Ra2VS4 [P21/m] was studied in r²SCAN, where its paramagnetic Curie–Weiss temperature equals 0.56 K.
Bi(0001) deposited on quartz-structured SiO2(0001) was studied in r²SCAN+rVV10, where its metal–substrate distance equals 3.37 Å.
Within r²SCAN with spin–orbit coupling, Ni1 Rh3 Y2 [P6_3/mmc] is found to have a local orbital moment on Rh for spin quantisation along the c axis of 0.013 μ_B and a μ_orb of Rh (spins ∥ a) of 0.020 μ_B.
Cu3 Mo2 O9 [P-1] (at 300 K) was studied in r²SCAN, where its phonon frequency at 50% of cumulative κ_lat (grain size 100 nm) equals 61 cm⁻¹.
Within r²SCAN, Ba6Sr8Ni [R-3] is found to have a zz component of the Ba electric-field-gradient tensor in its principal axis system of 2.11 ×10²¹ V/m², an EFG asymmetry parameter η at the Ba site of 0.88, a Ba NQCC (absolute value) of 12.0 MHz, a highest NQR transition frequency for Ba of 6.75 MHz, a zz component of the Ni electric-field-gradient tensor in its principal axis system of -0.55 ×10²¹ V/m² and an EFG asymmetry parameter η at the Ni site of 0.00.
Recoil-free γ-ray resonance absorption by osmium-189 in osmium ditelluride (OsTe2) [Pa-3] was studied in r²SCAN, where its Os quadrupole interaction eQV_zz equals -7.85 mm/s, its zz component of the Os electric-field-gradient tensor in its principal axis system equals -11.0 ×10²¹ V/m² and its EFG asymmetry parameter η at the Os site equals 0.00.
Mn2Ni9In [P4/mmm] was studied in r²SCAN with spin–orbit coupling, where its magnetocrystalline anisotropy constant equals -0.034 MJ/m³ and its E_MAE equals -0.0030 meV per magnetic atom.
Mn6 Ti5 W1 [Cmmm] was studied in r²SCAN, where its formation energy relative to the convex hull equals 23 meV/atom.
Ba5Au2Zn5 [C2/m] was studied in r²SCAN, where its zz component of the Au electric-field-gradient tensor in its principal axis system equals 25.5 ×10²¹ V/m², its EFG asymmetry parameter η at the Au site equals 0.48, its Au NQCC (absolute value) equals 338 MHz and its highest NQR transition frequency for Au equals 175 MHz.
Within HSE, Ge on Ga's site next to a vacancy of O in beta-Ga2O3 [C2/m] (remark: Ge_Ga–v_O(+3) is lower with its parts further apart) is found to have a pairing energy for Ge(Ga)^+ + V(O)^2+ ⇌ (Ge(Ga)-V(O))^3+ (energy released on pairing) of -0.78 eV.
Electrons in alpha-Y2Si2O7 [P-1] was studied in r²SCAN with spin–orbit coupling, where its thermoelectric power at 600 K and a carrier density of 1e+21 cm⁻³ equals -49 μV/K.
Within r²SCAN+rVV10 with HSE06 band edges, Fm-3m PbS(100) on Pnma SrHfO3(010) (remark: this method missed its lab check) is found to have a conduction band offset ΔEc (positive if lower in the substrate) of -2.55 eV.